Simulation summary

HSE06@PBE gives a (11-20)-oriented surface of trigonal ordered GaP₀.₅As₀.₅ (space group P3m1) (3.9 Å thick layer) a conduction band minimum below the vacuum level of 3.49 eV. PBE predicts that a (11-20)-oriented surface of rhombohedral perovskite lanthanum gallium oxide (8.4 Å thick layer) has a conduction band minimum below the vacuum level of 3.50 eV. PBEsol predicts that a (110)-cut slab of zinc monoselenide (thickness of about 8 Å, with substitution of the outermost Se by S) has a conduction band minimum below the vacuum level of 3.93 eV. LDA predicts that a (010)-oriented surface of monoclinic GeSi₂N₄ (space group P2₁/m) (5.9 Å thick layer) has a conduction band minimum below the vacuum level of 4.75 eV. PBE gives a two-dimensional crystal of Sc₆Se₃TeS₅ (remark: doubtful) a conduction band minimum below the vacuum level of 5.09 eV. PBE+D3(BJ) predicts that a two-dimensional crystal of monoclinic ordered Sc₂Se₁.₅Te₁.₅ (space group P2/m) (thickness 1 layer) has a conduction band minimum below the vacuum level of 4.86 eV. PBE predicts that a (11-20)-oriented surface of trigonal ordered Mg₀.₅Zn₀.₅Se (space group P3m1) (4.1 Å thick layer) has a conduction band minimum below the vacuum level of 3.33 eV. HSE06@PBE predicts that a (110)-oriented surface of hieratite (KSF) (11.4 Å thick layer) has a conduction band minimum below the vacuum level of 1.12 eV. PBE predicts that the (100) surface of GaAl2P3 (space group I-4m2) (3.9 Å film) has a conduction band minimum below the vacuum level of 3.74 eV. r²SCAN+D3(BJ) gives a (110)-oriented surface of rock-salt NaCl (space group Fm-3m) (5.9 Å thick layer) a conduction band minimum below the vacuum level of 1.49 eV. As measured, NaCl (Fm-3m) has an electron affinity of 0.5 eV. PBE predicts that a (100)-oriented surface of antiferrodistortive strontium titanium trioxide (5.6 Å thick layer) has a conduction band minimum below the vacuum level of 2.34 eV. Measurements on SrTiO3 (Pm-3m) find an electron affinity of 3.9 eV. PBEsol predicts that a (11-20)-oriented surface of rhombohedral AlBN₂ (space group R3m) (5.7 Å thick layer) (remark: doubtful: the cells may differ in a second way, such as a distortion that only some of them made, so their differences needn't come from the stated change) has a conduction band minimum below the vacuum level of 2.69 eV. PBE predicts that a (110)-oriented surface of tetragonal copper aluminium ditelluride (space group I-42d) (8.5 Å thick layer) has a conduction band minimum below the vacuum level of 3.88 eV. WC gives a (11-20)-oriented surface of rhombohedral ordered Ga₀.₅Al₀.₅N (space group R3m) (4.7 Å thick layer) a conduction band minimum below the vacuum level of 4.07 eV. HSE06@PBE gives a two-dimensional crystal of Sb₂As₂P₃I₃ (remark: doubtful) a conduction band minimum below the vacuum level of 5.18 eV. PBEsol+U predicts that a (10-10)-oriented surface of trigonal rubidium iron molybdate (space group P-3m1) (14.6 Å thick layer) (remark: doubtful) has a conduction band minimum below the vacuum level of 4.20 eV.